First-principles data

clean (-111)-oriented monoclinic HfO2 surface, N atom (bonded to H, N and C) of intact adsorbed benzotriazole, surface coverage 0.76 nm⁻² by PBEsol ΔSCF on r²SCAN+rVV10 geometries (remark: not checked against measurements; at best metastable, as a reacted form is lower) -> core-level N 1s binding-energy shift (relative to N bonded to H, C and N in gaseous benzotriazole) 0.70 eV
short-circuited Ru(0001)/ZrO2(111)/Ru(0001) capacitor with a polar Pca2_1 film, 6 cation planes thick, hcp Ru strained to fit the film, abrupt single-domain model, polarization counted from cubic fluorite, with 1/2 N added for each outermost cation at its top interface by LDA on r²SCAN+rVV10 geometries (remark: not checked against measurements) -> Δ[(φn,top + φn,bottom)/2] between polarization states (up − down) -0.02 eV, energy asymmetry between the polar states, E(Pup) − E(P_down) -0.46 J/m²
amorphous mixed oxide of indium, gallium and zinc in the atomic proportions 1:3:2, Ga atom (bonded to 5 O; to 6 O without the defect; 2.22 Å from the defect) at an O vacancy with one H 3.9 Å away (charge -1; as H on metal; the missing O was bonded to 2 Ga and 1 Zn; the metals nearest to the vacant site are Zn at 1.2 Å, Ga at 1.8 Å, Ga at 2.2 Å, Zn at 3.1 Å and Zn at 3.6 Å) by HSE06 on r²SCAN geometries (remark: such values missed their lab check; a learned potential made the glass; metals trap two of the electrons, and in HSE06 such forms are almost never as stable as charge +1; includes a lasting rearrangement of the glass) -> gallium-71 quadrupolar coupling C_Q -11.5 MHz
amorphous mixed oxide of indium, gallium and zinc in the atomic proportions 1:3:6, Zn atom (bonded to 4 O; 2.21 Å from the defect) at an O vacancy (charge +2; the missing O was bonded to 1 In and 3 Zn; nearest metals Zn at 2.2 Å, Zn at 2.2 Å, Zn at 2.3 Å, In at 2.4 Å and Zn at 3.0 Å) by DFT-r2SCAN (remark: not checked against measurements; a learned potential made the glass; includes a lasting rearrangement of the glass; without the cell's charged background, about 0.2 eV higher per unit of positive charge; with the core hole its sign may differ) -> Zn 1s binding energy shift without final-state effects, relative to the Zn average in the defect-free film 0.39 eV, initial-state Zn 1s core-level binding energy shift relative to the same atom in the defect-free structure 0.48 eV
parallel bilayer of CdI2-type ZnCl2 on GaS in AbbA CaB stacking, stacking listed bottom to top, anions in uppercase, layers strained to a common in-plane lattice constant by optB86b-vdW (remark: not checked against measurements) -> total energy with respect to AbbA BcA stacking 0.43 meV per unit cell, vdW gap d_vdW (atomic plane to atomic plane) 3.119 Å, potential step (top vacuum minus bottom vacuum) 88.3 mV, interlayer shear mode (SM) frequency for rigid layers 16.5 cm-1, interlayer breathing mode of rigid layers 33.2 cm-1
amorphous ternary oxide containing indium and gallium in a mole ratio of 1 to 2, O atom (bonded to 2 In and 1 Ga; 3.12 Å from the defect) at an O vacancy (charge 0; the missing O was bonded to 1 In and 2 Ga; nearest metals Ga at 1.5 Å, In at 1.9 Å, Ga at 2.4 Å, In at 3.2 Å and Ga at 3.6 Å) by HSE06 on r²SCAN geometries (remark: such values missed their lab check; a learned potential made the glass) -> ¹⁷O quadrupolar coupling constant C_Q 5.27 MHz
bare CoSi2(111), ending in a Si-Co-Si trilayer, ordered monolayer of the carboxylic acid C5H10O2 (R-COOH → RCOO* + ½ H2, R = butyl), 4.1 molecules per nm², 2 per cell by optB88-vdW on rev-vdW-DF2 geometries (remark: this kind of calculation missed its lab check; such changes were mostly too negative; noisy by about 0.05 eV) -> coating-induced work function change -2.54 eV
amorphous In-Ga-Zn oxide (In:Ga:Zn = 3:1:1), In atom (bonded to 6 O; 3.97 Å from the defect) at an O vacancy (charge 0; the missing O was bonded to 1 In and 2 Ga; nearest metals In at 1.5 Å, Ga at 1.6 Å, Ga at 2.4 Å, Zn at 2.7 Å and In at 3.4 Å) by LAK on r²SCAN geometries (remark: such values missed their lab check, which had only other elements; a learned potential made the glass) -> indium-115 quadrupolar coupling C_Q 98 MHz
β-Si3N4(0001) surface with 6.0 NH2/nm² and 6.0 NH/nm², reaction N-GaEt2* + NH3 + NH3 → N-GaEt(NH2)* + C2H6 + NH3 (co-reactant's ligand exchange; following N-H* + GaEt3 → N-GaEt2* + C2H6; the grafted Ga is bonded to one N and one NH2 of the surface), 1.50 nm² supercell by RPBE//r²SCAN+rVV10 (remark: r2SCAN+rVV10 missed its lab check on barriers) -> energy barrier relative to the adsorbed reactants 1.22 eV, energy of the transition state with respect to the infinitely separated reactants 1.12 eV, reverse barrier from the adsorbed products 1.96 eV
polar orthorhombic HfO2 (S.G. 29, Pca21), 3.12% O site vacancies, uncompensated, (111) orientation, +2% equibiaxial strain, Hf32O62 simulation cell, homogeneous P reversal via polar/spacer layer role exchange by r²SCAN+rVV10 -> mean anion displacement relative to the cations 0.537 Å, effective charge of an anion over its travel -1.99 e
*MoBr4 + *H → *MoBr3 + *HBr on MoSi2(10-11) (hexagonal, Si-terminated) by r²SCAN+rVV10//rev-vdW-DF2 (remark: this method puts whole depositions too far uphill; the surface itself rearranges) -> ΔEr (each adsorbed species calculated separately) 1.27 eV
α-cristobalite SiO2(101) with 4.9 single silanols per nm², gain peak (mostly the O-H stretch of hydrogen-bonded OH bonded to Si) in the infrared difference spectrum (after less before, reacting groups only, field normal to the surface, 20 cm-1 line width) of the step O-SiMe3* + WF6 → O-WF5* + SiMe3F (earlier: SiMe3(NMe2) binds at O-H and loses NMe2 as HNMe2), 1.6 nm² cell by r²SCAN+rVV10 (remark: such values missed their lab check in r2SCAN+rVV10; the product may have lower forms) -> harmonic frequency ω 3787 cm-1
gaseous BMe(NMe2), name: (dimethylamido)(methyl)boron by G0W0@ωB97X-D3(BJ)//ωB97X-D3(BJ) (remark: not checked against measurements) -> ionization energy of occupied level 13, counted from the highest, degenerate levels grouped 21.2 eV, ionization energy of occupied level 14, counted from the highest, degenerate levels grouped 22.5 eV, ionization energy of occupied level 15, counted from the highest, degenerate levels grouped 23.3 eV, ionization energy of occupied level 16, counted from the highest, degenerate levels grouped 28.3 eV
freestanding (111)-oriented Hf0.5Zr0.5O2 thin film 6 cation layers thick, cut from the ferroelectric orthorhombic Pca2_1 phase, polar axis c, Hf and Zr in alternate planes, with 1 × (OH⁻ added on the positive face and H⁺ added on the negative face), doped with 2 Gd for Hf and 1 O vacancy per 45 Å² cell, dopants in the outermost cation layer at the polarization's positive face by one-shot HSE06 on r²SCAN+rVV10 orbitals and geometries (remark: the same calculation in r2SCAN+rVV10 missed its lab check; includes a lasting rearrangement of the host; the doped film is only metastable with the dopants in the middle) -> energy change on dopant segregation from the film center (negative if energetically preferred) -1.176 eV per Gd
the reaction AlH3(N(CH3)3)* → AlH3* + N(CH3)3* on Al-terminated θ-CuAl2(001) precovered with 2.2 Me-amd per nm², 1.83 nm² cell, Me-amd: N,N'-dimethylacetamidinate by harmonic transition-state theory on RPBE//rev-vdW-DF2 (remark: the layer has a lower arrangement that the search missed; the layer rearranges into a higher form than its reference, and a lower one may exist; no saddle, and the path may rise further; may be too fast, as any rise to the separated fragments isn't counted) -> log10 of the reactive uptake coefficient at 300 °C, excluding site blocking by the layer -19.3
•N≡Si2Ga dangling bond with an added F, near the interface of Si3N4 on polar-face GaN, Si3N4/GaN interface #1 (Ga-polar, (0001)), 1.1 Å on the amorphous Si3N4 side by DFT-r2SCAN (remark: one site in one model; the site was built around H, so may be tight; a lower structure may be missing; the passivant doesn't stay bonded at the defect; the defect moves or rebonds away from this site; not checked against measurements) -> passivation energy referenced to molecular F2 (negative = exothermic, EF at mid-gap of GaN) -1.68 eV, passivation energy E_pass (HF in, 1/2 H2 out, negative = exothermic) at midgap Fermi level of GaN 1.14 eV
Si(100)-(2×1) surface with all dimers doubly occupied by F (one per dimer atom), one impact of a neutral 50 eV Ar atom, normal incidence, impact parameter 1.28 Å to F (1.5 Å above the top) and 1.26 Å to Si (at the top), slab at 0 K, at the instant of peak force on the projectile by r²SCAN molecular dynamics (remark: one trajectory, not a mean) -> force F exerted on the projectile 33.4 eV/Å, instantaneous distance of the projectile from the nearest silicon atom 1.55 Å, depth of the projectile relative to the highest host atom (positive below, negative above) 0.03 Å, projectile kinetic energy 17.05 eV
isolated ZnO(100) slab of 8 cation planes built from the B1 (Fm-3m) phase, 2×2 lateral supercell (A = 36 Å²), top and bottom surfaces each carrying 4 H2O by r²SCAN+rVV10 (remark: the same calculation in HSE06 missed its lab check; sensitive to the arrangement of H; the k-mesh can miss a band edge) -> bulk-referenced ionization potential (average of the two surfaces) 5.83 eV
zinc-blende aluminum arsenide (F-43m, No. 216), interstitial fluorine atom, charge state -1, free-carrier scattering neglected, defect concentration 1 × 10²⁰ cm⁻³ by HSE06 (partly with r²SCAN force constants) + T-matrix and Boltzmann transport (remark: the same calculation in r2SCAN missed its lab check on dopants that give free carriers; the defect's scattering is probably a little low) -> phonon heat conductivity at a temperature of 200 K 62.2 W/mK, phonon heat conductivity at a temperature of 400 K 35.3 W/mK, phonon heat conductivity at a temperature of 600 K 25.1 W/mK
Si2H6 adsorbed on Mo(321) precovered with 10.8 F per nm², 1.11 nm² cell by optB88-vdW//rev-vdW-DF2 (remark: a rough estimate, and no saddle; the path's top lies elsewhere) -> energy required to push the molecule through the adsorbed layer, relative to the gas 0.46 eV
amorphous-phase La2O3, reaction La-O + NH3 → La-NH2 + H-O of one molecule with one La-O bond, site: one bond selected for low TS energy, length: 2.55 Å, attacked La neighbours: 6 O, leaving O neighbours: 4 La, angles to the bond at O: 89°, 94°, 122° by r²SCAN on r²SCAN+rVV10 geometries (remark: the same calculation in r2SCAN+rVV10 missed its lab check on reaction energies; a learned potential made the glass; other bonds change too; the search is unsure in glasses with a metal; the attacked bond doesn't fully break) -> ΔE_rxn (vs. free molecule + empty glass, negative = favourable) -0.03 eV
Cl substituting for Si at the coincidence interface of Si-terminated NiSi2(111) with Ta-terminated WC-type TaN(0001), one solute atom per 0.88 nm², matched at 7:12 surface cells, rotated by 10.9°, TaN strained by -1% and -1% by DFT-r2SCAN (remark: not checked against measurements; an idealized interface, with no sites tried inside the TaN; the host has moments that may be an artifact; the conductor would break within itself first) -> E_seg^surf for solute left on TaN after separation (reference: substitutional site in bulk NiSi2, negative if bound) -5.51 eV
bixbyite In2O3 (Ia-3), Tc on In's site, charge +1, spin 3/2, on the In site with 6 O at a mean 2.18 Å, about S6 symmetry, nucleus: Tc with 6 O at 2.04 Å, part of the defect and with the most spin by r²SCAN on HSE06 geometries (remark: transition-metal guests' couplings missed their lab check; the orbital term is left out, and may be large) -> isotropic hyperfine coupling constant a_iso of ⁹⁹Tc -306 MHz, technetium-99 anisotropic hyperfine coupling b (A∥ = a + 2b) 6.24 MHz
SnO2(110) (rutile, initially clean) + 2.3 HF(ads) per nm², reaction HF(g) → HF(surface, split or whole), 1.29 nm² surface cell by RPBE//r²SCAN+rVV10 (remark: not checked against measurements; sensitive to the slab's thickness) -> mean energy change of the reaction on going from zero to this coverage -1.48 eV, mean reaction energy between 1.6 nm⁻² and this coverage -1.43 eV